DFT results

crystal	symmetry	system	functional	remark	result
amorphous mixed oxide of indium, gallium and zinc in the atomic proportions 1:1:2	-	O atom (bonded to 1 In, 2 Ga and 1 Zn; 2.70 Å from the defect) at interstitial H (charge -1; as H on metal; nearest metals Ga at 1.6 Å, Zn at 2.1 Å, Ga at 2.6 Å, Zn at 2.7 Å and Ga at 3.1 Å)	LAK on r2SCAN geometries	such values missed their lab check; a learned potential made the glass; usually not the lowest form at this charge	quadrupole coupling C_Q of ¹⁷O 1.97 MHz
aqueous conversion of [CoF4(H2O)2]⁻ (octahedral, singlet) to [CoF4(H2O)2]⁻ (octahedral, quintet)	-	-	ωB97M-V/SMD//B3LYP-D4 with no outer waters	not checked against measurements	standard Gibbs energy change at 25 °C -13.4 kJ/mol
Si4O5N2/Si(001)	-	Si dangling bond (backed by three Si, a model of the Pb1 centre) with added F near the interface, z = 1.1 Å into Si, with z = 0 at interface 2	HSE	one site in one model; the site was built around H, so may be tight; a lower structure may be missing; not checked against measurements	passivation reaction energy (negative if exothermic) exchanging atoms with F2 molecules (Fermi level at mid-gap of Si) -4.53 eV; passivation reaction energy (negative if exothermic) from HF, releasing 1/2 H2 (Fermi level at mid-gap of Si) -1.63 eV
alpha-quartz SiO2	#154	defect pair of Si-site P and Si-site C, charge +1, atom: O with 1 P at 1.47 Å, 1.5 Å from the defect	r²SCAN	-	Bader charge of O (ground state) -1.47 e; change in the Bader charge of O (from the perfect crystal) 0.15 e
Mo(110) with 8.0×10¹⁴ F/cm² on its terrace	-	etch step *MoOF2 + *F → MoOF3(g) (the Mo is an adatom, and takes F from the terrace), 1.12 nm² surface cell	RPBE//r2SCAN+rVV10	not checked against measurements; the open-shell product is less sure	reaction energy (to the separated products) 1.85 eV
hydroxylated α-Al2O3(0001), with 15.3 bridging OH per nm²	-	Si atom (in Cl5Si2; bonded to 2 Cl and Si, and to 3 O of the surface) of the adsorbed product of the step O-H* + Si2Cl6 → O-Si(SiCl3)Cl2* + HCl (SiCl3 = trichlorosilyl), coverage 0.73 per nm²	r2SCAN ΔSCF on r2SCAN+rVV10 geometries	its lab check passed, but had no case like this; the product may have lower forms	core-level Si 2p3/2 binding energy (from the vacuum level of the adsorbate-free surface, calibrated to one measured line) 106.33 eV
cubic Cu	#225	uniaxial tension along [100] superimposed on a constant hydrostatic pressure of 4 GPa, other stress components relaxed, stress and strain relative to the hydrostatic state	r²SCAN	past the first instability in r2SCAN	distance between the Cu-Cu neighbours that the load stretches most (at 10% tensile strain) 2.597 Å; distance between the Cu-Cu neighbours that the load stretches most (at 12.5% tensile strain) 2.623 Å; distance between the Cu-Cu neighbours that the load stretches most (at 15% tensile strain) 2.652 Å; distance between the Cu-Cu neighbours that the load stretches most (at 17.5% tensile strain) 2.682 Å; distance between the Cu-Cu neighbours that the load stretches most (at 20% tensile strain) 2.712 Å; distance between the Cu-Cu neighbours that the load stretches most (at 22.5% tensile strain) 2.744 Å
EtNH2 adsorbed on bare Co(0001)	-	associative (non-dissociative) adsorption at 1.19 nm⁻²	rev-vdW-DF2	-	shortest bond from adsorbate N to surface Co 2.08 Å
AlMe2(OiPr) adsorbed on bare bixbyite Y2O3(111)	-	associative (non-dissociative) adsorption at 0.52 nm⁻²	r2SCAN+rVV10	not checked against measurements; counts from the monomer, though the vapour can be largely dimers	adsorption energy (negative if bound) -3.78 eV
gaseous RuH2(CO)4	-	name: tetracarbonyldihydridoruthenium	B2GP-PLYP-D3(BJ)//ωB97X-D3(BJ)	not checked against measurements	vertical ionization energy 9.97 eV; adiabatic ionization energy (the cation is rearranged) 8.24 eV; adiabatic electron affinity 0.34 eV; anion vertical detachment energy 1.45 eV
Si–N bond cleavage in the silicon nitride cluster model Si(NHSiH3)3-NH2 by two HF molecules in aqueous solution	-	3 additional explicit water molecules, 1 M preassociated etchant, associative pathway	r2SCAN-D4/SMD//B3LYP-D4	this method missed its lab check; the change with temperature is unreliable; ωB97M-V's Si-N barriers are far below those from measured etch rates	log10 of the Eyring rate per bond in s⁻¹ (80 °C, 1 mol/L of preassociated etchant) 9.2
the reaction Al(CH3)3* → Al(CH3)2* + CH3* on Al/Ni-terminated NiAl(110)	-	-	harmonic transition-state theory on RPBE//rev-vdW-DF2	-	log10 of the forward rate constant in s⁻¹ (200 °C) 11.2; log10 of the forward rate constant in s⁻¹ (300 °C) 11.6; log10 of the forward rate constant in s⁻¹ (400 °C) 11.8; log10 of the backward rate constant in s⁻¹ (300 °C, per site at unit coverages) 10.1; log10 of the reaction probability per collision from the gas (300 °C) -7.0
aqueous deprotonation with ligand loss [Sn(OH)(H2O)3]⁺ → [Sn(OH)2(H2O)] + H2O + H⁺	-	-	ωB97M-V/C-PCM//B3LYP-D4 with no outer waters and a literature proton hydration energy	the same calculation in ωB97M-V/SMD missed its lab check	pKa at 25 °C 0.0
aqueous cleavage of the Si-O bond of Si(OSi(OH)3)(OH)2-OSi(OH)3 (a cluster model of SiO2) by HF with H3O⁺	-	with 3 extra waters treated explicitly, 1 mol L⁻¹ preassembled etchant, via an associative path other than the lowest path identified	ωB97M-V/C-PCM//B3LYP-D4	this method missed its lab check	Gibbs energy barrier at 25 °C (largest rise from the reactants or any minimum reached first) 50.4 kJ/mol
polar Pca2₁ phase of HfO2 with 12.5 cat.% Al and compensating vacancies on 3.12% of O sites, the Al filling adjacent cation planes perpendicular to b in turn	-	Hf28Al4O62 cell at zero stress, coherent polarization reversal via the tetragonal structure	r²SCAN	not checked against measurements; the tetragonal structure is distorted	switching barrier 72.1 meV per formula unit; energy of the reversed state relative to the start, with the dopants left in place 49.7 meV per formula unit; spontaneous polarization (half the charge switched along c) 40.0 μC/cm²
amorphous mixed oxide of indium, gallium and zinc in the atomic proportions 3:1:2	-	O atom (bonded to 1 Ga and 3 Zn; 3.40 Å from the defect) at interstitial H (charge +1; as a hydroxyl; nearest metals Zn at 2.4 Å, In at 2.7 Å, In at 2.7 Å, In at 2.7 Å and Ga at 3.4 Å)	HSE06 on r2SCAN geometries	such values missed their lab check; a learned potential made the glass	quadrupole coupling C_Q of ¹⁷O -0.90 MHz
beta-Si3N4	-	N-site Sb, charge -1, spin 1/2, on the N site with 3 Si at a mean 1.74 Å, about Cs symmetry, nucleus: N with 3 Si at 1.71 to 1.73 Å, 4.51 Å from the atom with the most spin, mean of 2 alike	r2SCAN on HSE06 geometries	this charge is never the stable one; in a test radical the isotropic part was over 25% off the all-electron value	isotropic ¹⁴N hyperfine coupling a 5.41 MHz; axial ¹⁴N hyperfine coupling b (A∥ = a + 2b) 0.33 MHz
gallium zinc oxide (amorphous, 5 Ga per 1 Zn)	-	O atom (bonded to 2 Ga and 1 Zn at 1.80 to 2.11 Å), defect-free, melt-quenched sample 2	r2SCAN with semicore states	such values missed their lab check; a learned potential made the glass	quadrupole coupling C_Q of ¹⁷O -4.24 MHz
SiN* → N* + Si* on Al-terminated θ-CuAl2(001)	-	-	r2SCAN+rVV10//rev-vdW-DF2	not checked against measurements	reaction energy (each species adsorbed separately) -0.91 eV
Cu native-oxide surrogate, Cu2O(100) with 5.6 bridging OH per square nanometer	-	MoCl5 adsorbed on a full inhibitor layer of acetic acid (bound by AcOH + OH* → C2H3O2* + H2O; 5.6 per nm²), less one molecule per cell,, 1.43 nm² supercell	transition-state theory on rev-vdW-DF2//r2SCAN+rVV10	not checked against measurements; with estimated vibrations	Arrhenius activation energy of molecular desorption (400 °C) 0.74 eV; log10 of the rate constant of molecular desorption in s⁻¹ (250 °C) 10.6; log10 of the rate constant of molecular desorption in s⁻¹ (400 °C) 12.2; log10 of the rate constant of molecular desorption in s⁻¹ (550 °C) 13.1
ZrAl	Cmcm	Zr-Al divacancy	r²SCAN	not checked against measurements; a lower path may exist; uses lower magnetic states in which it wasn't relaxed	migration volume (along c) -0.4 Å³; Vineyard attempt frequency (along c) 15 THz; magnitude of the saddle's imaginary frequency (along c) 2.6 THz
EtSH adsorbed on Si0.5Ge0.5(100)-(2×1), with one H on each dimer atom	-	associative (non-dissociative) adsorption at 0.82 nm⁻²	RPA@PBEsol//r2SCAN+rVV10	not checked against measurements; one random arrangement of the alloy	adsorption energy (negative if bound) -0.23 eV
isolated slab with 8 metal-atom layers built from bulk non-polar Pbcn HfO2 in the (010) orientation	-	bare slab, Miller indices for a 4.9 × 5.7 × 5.2 Å cell	HSE06 on r2SCAN+rVV10 geometries	not checked against measurements; the k-mesh can miss a band edge	electron affinity (from the bulk band edge, mean of both faces) 2.04 eV
gas-phase reaction [VEt4]2 → 2 VEt4	-	-	ωB97M-V//PBE0-D3(BJ)	not checked against measurements; spin-contaminated; a ground state's spin is unsure; a species has a lower, rearranged form; the dimer is a loose pair	dissociation enthalpy at 298 K 15.2 kJ/mol; Gibbs energy of reaction at 298 K and 1 bar -37 kJ/mol; Gibbs energy of reaction at 500 K and 1 bar -76 kJ/mol; Gibbs energy of reaction at 700 K and 1 bar -115 kJ/mol
Si (Fd-3m) with Al on 1.85% of the Si sites (9.2×10²⁰ cm⁻³)	-	periodic array of neutral dopants, at the undoped r2SCAN lattice, no spin-orbit coupling	TASK on r2SCAN geometries	not checked against measurements	Fermi level below the valence band edge (undoped host with as many holes in rigid bands) 0.323 eV; density of states at the Fermi level (undoped host with as many holes in rigid bands) 4.5e+21 per eV per cm³
layered hexagonal Al0.75Sc0.25N (layers constrained to be planar) doped with 6.25% Zn on the cation sublattice and charge-compensated by 2.08% vacancies on the N sublattice	-	fully relaxed, single Al33Sc12Zn3N47 SQS	r2SCAN+rVV10	the same calculation in HSE06 missed its lab check	calculated band gap (counting any defect levels) 1.09 eV
low-density a-InGaZnO4 model with ρ = 4.75 g·cm⁻³	-	Zn atom (bonded to 4 O; 3.70 Å from the defect) at an O vacancy (charge +2; the missing O was bonded to 2 In and 2 Zn; nearest metals Zn at 1.9 Å, Zn at 2.3 Å, In at 2.3 Å, In at 3.0 Å and Zn at 3.3 Å)	LAK on r2SCAN geometries	such values missed their lab check; a learned potential made the glass; the structure isn't a minimum in HSE06; includes a lasting rearrangement of the glass	quadrupole coupling C_Q of ⁶⁷Zn 24.9 MHz
surface-bound AlF2 on aluminum-terminated Al3Ta(110)	-	-	rev-vdW-DF2	this method missed its lab check	formation energy (against Al(s), HF(g) and H2(g)) -3.61 eV
the gas-phase abstraction ScCl3 + CH3 → ScCl2 + CH3Cl	-	-	ωB97X-D3(BJ)	-	Hirshfeld charge on the Sc in the first product 0.66 e; C-Cl distance (new bond in the second product) 1.77 Å; C-Cl Mayer bond order (new bond in the second product) 0.97; Hirshfeld charge on the C in the second product -0.08 e
missing oxygen atom near the interface of o-Hf0.5Zr0.5O2(100) on a-SiO2	-	layer: amorphous SiO2, distance from interface 1: 3.0 Å, bonded atoms: 2 Si	HSE	one site in one model; this method missed its lab check	effective correlation energy U (charge +1) -0.94 eV
Si(100)-(2×1), with one F on each dimer atom	-	Ga atom (in C4H10Ga; bonded to 2 C, and to F of the surface) of reacted GaEt3 (split into C4H10FGa (with F from the slab, with no bond to the surface) and C2H5 (on Si)), coverage 0.85 per nm²	r2SCAN+rVV10	other products may be lower	shortest bond length Ga-C 1.94 Å; longest bond length Ga-C 1.95 Å; bond length Ga-F (to the surface) 1.86 Å; height above the adsorbate-free surface's top heavy atom 0.8 Å
gas-phase reaction [La(NEt2)3]2 → 2 La(NEt2)3	-	-	r2SCAN-D4//PBE0-D3(BJ)	not checked against measurements	dissociation enthalpy at 298 K 189.3 kJ/mol